MoO2Cl2* → MoO2Cl* + Cl* on Mo(321) already carrying 7.2 × 10¹⁴ CO/cm², lateral cell area: 1.11 nm² by RPBE//rev-vdW-DF2 (remark: the barrier may be too high, as the path starts above the reactants' lowest state; the surface itself rearranges; the layer rearranges into a higher form than its reference, and a lower one may exist) → energy of the transition state relative to the gas-phase reactant -1.39 eV